Calculated properties

Hf2ZrSe6 [C2/m]
functional: rev-vdW-DF2
remark: doubtful: it includes the strain energy of another functional's geometry
enthalpy of formation: -1.39 eV per atom

rhombohedral antimony triiodide [#148], Zn-for-Sb substitution, site fraction 1/8
functional: r²SCAN+D3(BJ)
calculated maximum bandgap in the neighbourhood of the Fermi energy: 2.285 eV
calculated gap between the highest occupied and lowest unoccupied levels: 0.000 eV
measured: undoped SbI3 (R-3): band gap = 2.3 eV